First-principles data

According to hybrid DFT (HSE06), ordered W0.5Mo0.5Se0.125S0.125Te1.75 (P1) (remark: doubtful: it includes the strain energy of another functional's geometry) has an E_mix (ref. W2Mo2SeTe7 and W2Mo2STe7, both Cm) of -0.565 meV atom⁻¹.